Ag-site Zn (ZnAg) (site 1 of 7) in trigonal Ag7 Au3 In2 in P3m1 (1 in 28) was studied in r2SCAN (remark: doubtful), where its substitution energy equals -0.02 eV.